clean Mo(110) surface, reaction MoF6 → MoF4* + F* + F* at a full inhibitor layer of butylphosphonic acid (bound by BuPO3H2 → PC4H10O3* + ½ H2; 5.9 per nm²), 1.54 nm² cell by r2SCAN+rVV10 (remark: not checked against measurements; includes a rearrangement of the surface; the inhibitors move aside, over an unknown barrier) => energy of the adsorbed products relative to the separated reactants 0.82 eV
clean Ru(0001) surface, reaction Ru(tmm)(CO)3 → Ru(tmm)(CO)3* (between the inhibitors; Ru(tmm)(CO)3 = tricarbonyl(trimethylenemethane)ruthenium) at a full inhibitor layer of butyl(dimethylamino)dimethylsilane (bound by SiMe2(nBu)(NMe2) → SiC8H20N* + ½ H2; 1.9 per nm²), 1.57 nm² cell by optB88-vdW//r2SCAN+rVV10 (remark: not checked against measurements; the inhibitors move aside, over an unknown barrier) => energy of the adsorbed products relative to the separated reactants -1.78 eV
(0001) surface of wurtzite CoO bearing 5.7 bridging OH groups per square nanometre, representing cobalt native oxide, reaction [C4H9O3P]* + Ru(tmm)(CO)3 → [C4H9O3P]Ru(tmm)(CO)2* + CO (Ru(tmm)(CO)3 = tricarbonyl(trimethylenemethane)ruthenium) at a full inhibitor layer of butylphosphonic acid (bound by BuPO3H2 → PC4H10O3* + H*; 2.8 per nm²), less one molecule per cell,, 1.40 nm² cell by r2SCAN+rVV10 (remark: not checked against measurements) => energy of the adsorbed products relative to the separated reactants 0.59 eV, ΔE$_{rxn}$ (separated reactants → separated products) 0.73 eV
bare Cu(111), reaction C4H7O2* → C3H7* + CO2 at a full inhibitor layer of butanoic acid (bound by nPrCOOH → C4H7O2* + ½ H2; 6.1 per nm²), 1.48 nm² cell by rev-vdW-DF2//r2SCAN+rVV10 (remark: r2SCAN+rVV10 missed its lab check on layers' densities and losses; the gaseous product is hardly bound there) => reaction energy to the adsorbed products 2.34 eV